DFT results

When the elementary step BH2* + * → BH* + H* on Rh(211) is calculated with harmonic transition-state theory on rev-vdW-DF2 (remark: this method missed its lab check on barriers), the log10 of the forward rate constant in s⁻¹ at 200 °C is 12.7, the log10 of the forward rate constant in s⁻¹ at 300 °C is 12.8, the log10 of the forward rate constant in s⁻¹ at 400 °C is 12.8 and the log10 of the reverse reaction rate per site in s⁻¹ at unit coverages and 300 °C is 9.1.

When the gas-phase reaction Sb(SiMe3)3 + HF → Sb(SiMe3)2F + SiHMe3 is calculated with ωB97M-V//PBE0-D3(BJ) (remark: not checked against measurements), the enthalpy change of the reaction at 298 K is 22.3 kJ/mol, the G(products) − G(reactants) at 298 K and 1 bar is 6 kJ/mol, the G(products) − G(reactants) at 500 K and 1 bar is -6 kJ/mol and the G(products) − G(reactants) at 700 K and 1 bar is -17 kJ/mol.

When C at the O position (C_O) in alpha-alumina (lowest-energy structure taken separately for each charge) is calculated with HSE06 hybrid DFT (remark: not checked against measurements), the change in charged-state formation energy at EF = VBM, q = -2, hydrostatic ΔV/V = -1.5% is 293 meV, the change in charged-state formation energy at EF = VBM, q = -2, hydrostatic ΔV/V = +1.5% is -295 meV, the formation energy at -2% (001) biaxial strain relative to the unstrained crystal, charge state -2, Fermi level at the valence band maximum is 450 meV, the formation energy at +2% (001) biaxial strain relative to the unstrained crystal, charge state -2, Fermi level at the valence band maximum is -898 meV, the ΔE_form (-1% strain, uniaxial stress ∥ [100], q = -2, EF at VBM, most stable orientation) is 45 meV and the ΔE_form (+1% strain, uniaxial stress ∥ [100], q = -2, EF at VBM, most stable orientation) is -194 meV.

We ran rev-vdW-DF2//r²SCAN+rVV10 on the reaction In* + 3 F* + 3 Sn(acac)2(g) → In vacancy + In(acac)3(g) + 3 SnF(acac)(g) at a top In atom (originally bonded to 6 F) on InF3(01-12) (1.17 nm² cell) (remark: r2SCAN+rVV10 missed its lab check on which materials etch) and found that its overall ΔE per removed atom is 2.24 eV.

When NO adsorption on fluorinated monoclinic HfO2(001), bridging F coverage 7.6 nm⁻² (adsorbed without dissociation, 0.95/nm²) is calculated with ωB97M-V//r²SCAN+rVV10 (remark: not checked against measurements; one of several forms of this termination; the surface is metastable, as it has a lower form), the Ead (negative values indicate attraction to the surface) is -0.51 eV.

When the reaction Si-H + H2 → Si-H + H2 of one molecule with one Si-H bond in hydrogenated silicon nitride glass (SiN:H, H atomic fraction 20%) represented by Si44N62H26 (attack at Si bearing 1 H and 3 N, leaving H attached to 1 Si, at one 1.48 Å bond selected for a low-energy TS) is calculated with r²SCAN on r²SCAN+rVV10 geometries (remark: not checked against measurements; the glass is a bond-switching model), the pre-reactive complex energy relative to the separated reactants (free molecule and empty glass) is -0.07 eV.

We ran HSE06 hybrid DFT on Al at the Sn position (Al_Sn) in tetragonal rutile tin dioxide (lowest-energy structure taken separately for each charge) (remark: the supercell may bias an open shell's anisotropy; not checked against measurements) and found that its lowest principal elastic dipole moment at charge 0 (positive sign: defect expands the lattice) is -13.4 eV, its intermediate eigenvalue of the elastic dipole tensor in charge state 0 (positive for lattice expansion) is -12.1 eV and its maximum eigenvalue of the elastic dipole tensor Pij for q = 0 (positive = expansive) is -2.6 eV.

We ran HSE06 on r²SCAN+rVV10 cells on amorphous SiOₓ with x = 1.5 (remark: the glass is a bond-switching model) and found that its computed tail-to-tail band gap is 4.02 eV.

When H on Sb's site in AlSb in F-43m (with the pure elements as reservoirs) is calculated with r²SCAN+rVV10 with HSE06 band edges (remark: not checked against measurements), the E_form (EF at midgap) is 3.34 eV and the thermodynamically stable charge state at EF = E_VBM + Eg/2 is 0.00 e.

We ran DD-r²SCAN on the Zn-Ga pair (Zn_Si–Ga_Si) in silicon-I (lowest-energy structure taken separately for each charge) and found that its lowest principal elastic dipole moment at charge 0 (positive sign: defect expands the lattice) is -1.8 eV, its intermediate eigenvalue of the elastic dipole tensor in charge state 0 (positive for lattice expansion) is 4.4 eV and its maximum eigenvalue of the elastic dipole tensor Pij for q = 0 (positive = expansive) is 11.1 eV.

We ran r²SCAN+rVV10 on HCOOH adsorbed on TiN(111) terminated by a complete O layer on the sites of the next N layer (adsorbed without dissociation, 1.08/nm²) (remark: an idealized termination; at best metastable, as a reacted form is lower in r2SCAN+rVV10; a bond of the surface opens) and found that its net Bader charge of the adsorbate is 0.06 e and its ΔΦ_ads is -1.88 eV.

When an interstitial Ir atom (Ir_i) in low quartz (silica) (total spin moment of 2 μB in the +1 charge state and 1 μB in the 0 charge state, with a metastable structure in the +1 charge state) is calculated with DD-r²SCAN (remark: the carrier changes its orbital on the way; such barriers missed their lab check, and real ones can be far lower), the non-radiative electron-capture barrier by Marcus theory, starting from charge state +1 is 0.71 eV and the Eb (Marcus), hole capture, q = 0 is 2.08 eV.